Simulation summary

formula  symmetry  system  theory  dopant acceptor ionization energy EA − EV [eV]  energy separation between the deepest defect level and the nearest band edge [eV]
CuI  F-43m  Te on I's site  r²SCAN+rVV10, against HSE06's band edges  0.31  0.31
Y6Ag4Hg3O14  P63/m  Ca on Y's site  r²SCAN, against HSE06's band edges  0.77  0.77